Calculated properties

Task: estimate the r²SCAN+rVV10 result for CsCuTe3 [C2/c].
Answer: E_above_hull 60 meV atom⁻¹, atomization energy per atom 2.93 eV per atom, crystallographic density Dx 5.50 g/cm^3 and DFT+SOC formation energy -0.448 eV per atom